DFT results

The (010) face of Sc₃Hf₂ZrN₆ (scandium hafnium zirconium nitride) [C2/m] (9.5 Å film) was studied in DFT (r2SCAN), where its surface formation energy equals 3.20 J/m².
Si_{Ga} in MnGa₂SbO₈ [Cmmm] (1 in 4) was studied in DFT (r2SCAN), where its near-EF spin polarization equals 54.27 %, its net magnetic moment of the simulation cell (spin only) equals 5.111 μ_B and its largest on-site spin moment equals 2.579 μ_B.
Neutral Ti_{Ta} (site 1 of 2) in Ti₄Ta₃NbC₈ (titanium tantalum niobium carbide) [P1̄] (32-atom cell) was studied in DFT (r2SCAN), where its DOS within ~0.4 eV of EF equals 0.278 states/eV per atom.
Neutral v_{Sn} in Y₃PtGa₃Sn₂ intermetallic [P31m] (27-atom cell, from the pure elements) was studied in r²SCAN+SOC (remark: doubtful: it includes the strain energy of another functional's geometry), where its E_f equals 1.21 eV.
Within r²SCAN+SOC, Mg₃Y₃IrZn₂ intermetallic [P31m] is found to have a DOS within ~0.4 eV of EF of 0.890 states/eV per atom.
Within MACE-MPA-0 (machine-learned potential), As_{P} (next to 6 Hf and 3 Os) in HfOsP (hafnium osmium phosphide) [P31m] (1 in 9) is found to have a substitutional energy of 0.93 eV.
Within hybrid DFT (HSE06), a slab model of the (112̄0) surface of HgBiAs (mercury bismuth arsenide) (about 8 Å thick) (remark: doubtful: this k-mesh is coarse for a metal) is found to have a conduction band minimum below the vacuum level of 3.66 eV.
Within DFT (r2SCAN), a slab model of the (010) surface of TaPt₂Si₃ (tantalum platinum silicide) (about 9 Å thick (on the ordered crystal's own axes), with Hf for the outermost Ta) is found to have a WF of 4.02 eV.
Within hybrid DFT (HSE06), W_{In} in h-YInO₃ (1 in 6) is found to have a substitutional energy of 1.02 eV.
Within hybrid DFT (HSE06), the (001) face of Ca₂CdSb₂ (calcium cadmium antimonide) [Pnma] (8.7 Å film) is found to have a calculated lowest direct band-gap energy E_dir of 0.971 eV.
Neutral v_{Sr} in SrAuAl₄Ge₂ (strontium gold aluminum germanide) [R3̄m] (32-atom cell, from the pure elements) was studied in rSCAN (remark: doubtful: it includes the strain energy of another functional's geometry), where its E_f equals 3.40 eV.
The (001) face of MgHf₂S₄ (magnesium hafnium sulfide) [C2/m] (11.0 Å film) was studied in mBEEF (remark: doubtful), where its DOS within ~0.2 eV of EF equals 0.379 states/eV per atom.